Computed values

C–Ba pair (neutral atoms, isolated), lowest electronic state found, relative to the separate atoms; scalar-relativistic Hartree-Fock (remark: not checked against measurements); E_int at R = 0.45 Å: 951.9 eV; E_int at R = 0.5 Å: 709.5 eV; E_int at R = 0.6 Å: 410.3 eV; E_int at R = 0.7 Å: 253.2 eV; E_int at R = 0.8 Å: 163.0 eV; E_int at R = 0.9 Å: 106.0 eV
W + W system (two neutral atoms in free space), lowest electronic state found, relative to the separate atoms; scalar-relativistic LDA (remark: not checked against measurements; lacks spin-orbit coupling, which matters here); E_int at R = 1.8 Å: -5.511 eV; E_int at R = 2 Å: -6.902 eV
an isolated pair of neutral N and Cl atoms, lowest electronic state found, relative to the separate atoms; scalar-relativistic ωB97M-V (remark: not checked against measurements); E_int at R = 0.8 Å: 68.55 eV; E_int at R = 0.9 Å: 36.68 eV; E_int at R = 1 Å: 18.41 eV; E_int at R = 1.1 Å: 8.130 eV; E_int at R = 1.2 Å: 2.460 eV; E_int at R = 1.3 Å: -0.571 eV
Kr–Rh pair (neutral atoms, isolated), lowest electronic state found, relative to the separate atoms; scalar-relativistic Hartree-Fock (remark: not checked against measurements); E_int at R = 0.7 Å: 792.6 eV; E_int at R = 0.8 Å: 493.6 eV; E_int at R = 0.9 Å: 308.4 eV; E_int at R = 1 Å: 192.4 eV; E_int at R = 1.1 Å: 122.0 eV; E_int at R = 1.2 Å: 79.31 eV